Computed values

Formula & Symmetry & Case & Functional & Remark & Enthalpy of formation [eV per atom] & experimental value \\
\hline
BiSSbTe$_2$ & C2/m & isolated sheet, 1 layer & PBE+D3(BJ) & - & -0.19 & - \\
Cu2Sb-type AlGeMn & - & - & MACE-MPA-0 (machine-learned potential) & - & -0.24 & - \\
BaO$_9$SnSr$_2$Ti$_2$ & P3m1 & - & r²SCAN & - & -3.15 & - \\
Ca$_3$Nb$_2$O$_8$Sr$_3$ & Fmmm & - & PBE & doubtful: it includes the strain energy of another functional's geometry & -2.25 & - \\
ordered Ta$_{0.5}$Nb$_{0.5}$Te$_4$ & P422 & - & PET-OMat-S (machine-learned potential) & - & -0.30 & - \\
NaH$_4$N$_3$C$_3$O$_4$ & P-1 & - & MACE-MPA-0 (machine-learned potential) & doubtful: it includes the strain energy of another functional's geometry & -1.00 & - \\
CuO$_3$Si & Pmma & - & LDA & not the ground state; doubtful: it includes the strain energy of another functional's geometry & -2.05 & - \\
NbO$_6$Pb$_2$Sc & Amm2 & - & MACE-MPA-0 (machine-learned potential) & - & -2.41 & - \\
Ta2VW3 & Cmmm & - & PBEsol & - & -0.05 & - \\
Al$_8$As$_5$In$_2$P$_5$ & Cm & - & rSCAN & doubtful: it includes the strain energy of another functional's geometry & -0.62 & - \\
ordered Ta$_{0.5}$Nb$_{0.5}$Ru & P4/mmm & - & r²SCAN & - & -0.33 & - \\
Sr-åkermanite (MgO$_7$Si$_2$Sr$_2$) & - & - & r²SCAN & - & -3.29 & formation enthalpy = -921.74 kcal/mol (298 K) \\